Simulation summary

Crystal & Space group & Method & Result \\
\hline
monoclinic ordered SnSe$_{0.25}$S$_{0.25}$Te$_{0.5}$ & Pm & r2SCAN meta-GGA & calculated density 5.685 g/cc; average distance from each atom to its closest neighbor 2.752 Å; cell length a 4.871 Å; b lattice parameter 4.223 Å; length of lattice vector c 11.95 Å; lattice angle β of the conventional cell 90.47 deg \\
monoclinic ordered Ba$_{0.5}$Sr$_{1.5}$HfSe$_{4}$ & Pm & HSE06 hybrid DFT & calculated density 5.205 g/cc; average distance from each atom to its closest neighbor 2.672 Å; cell length a 7.332 Å; b lattice parameter 7.286 Å; length of lattice vector c 8.733 Å; lattice angle β of the conventional cell 108.2 deg \\
tetragonal VTiO$_{4}$ & I4$_{1}$md & r2SCAN meta-GGA & calculated density 4.439 g/cc; average distance from each atom to its closest neighbor 1.858 Å; cell length a 6.448 Å; length of lattice vector c 5.859 Å; mean separation ⟨d⟩ between vanadium and its 6 closest neighbors 1.931 Å; mean separation ⟨d⟩ between titanium and its 6 closest neighbors 1.965 Å \\
tetragonal ordered CuSe$_{0.5}$Te$_{0.5}$ & I$\bar{4}$2d & r2SCAN meta-GGA & calculated density 6.180 g/cc; average distance from each atom to its closest neighbor 2.401 Å; cell length a 5.649 Å; length of lattice vector c 11.24 Å; mean separation ⟨d⟩ between copper and its 4 closest neighbors 2.445 Å \\
triclinic CdCs$_{2}$GeS$_{3}$O & P1 & HSE06 hybrid DFT & calculated density 4.082 g/cc; average distance from each atom to its closest neighbor 2.341 Å; cell length a 6.521 Å; b lattice parameter 6.571 Å; length of lattice vector c 6.916 Å; average distance from O to the nearest atom 1.743 Å \\
GaAl2P3 & Cc & HSE06 hybrid DFT & calculated density 2.936 g/cc; average distance from each atom to its closest neighbor 2.366 Å; cell length a 6.695 Å; b lattice parameter 11.60 Å; length of lattice vector c 6.695 Å; lattice angle β of the conventional cell 109.5 deg \\
monoclinic Tl$_{2}$LaAcTe$_{3}$Se & Pm & HSE06 hybrid DFT & calculated density 6.703 g/cc; average distance from each atom to its closest neighbor 3.225 Å; cell length a 8.096 Å; b lattice parameter 4.668 Å; length of lattice vector c 8.520 Å; lattice angle β of the conventional cell 108.0 deg \\
monoclinic ordered Sr$_{1.5}$Ca$_{0.5}$IrAuIn$_{4}$ & Cm & r2SCAN meta-GGA & calculated density 8.477 g/cc; average distance from each atom to its closest neighbor 2.855 Å; cell length a 9.004 Å; b lattice parameter 15.85 Å; length of lattice vector c 5.938 Å; lattice angle β of the conventional cell 112.4 deg \\